Calculated properties

With DFT-PBEsol, we obtain for Y on Hf's site in a stack of monoclinic HfO2(010) between TiN(001) electrodes with 7.5 more O per nm² (3.1 Å from the electrode's outer plane at interface 1, in the monoclinic HfO2, at a site bonded to 7 O, 9.4×10¹³ per cm²) (remark: one site in one model) a ΔN_Bader of the electrode due to the defect (positive for electrons gained) of -0.29 and a q_B(Y), the net Bader charge of 2.15 e.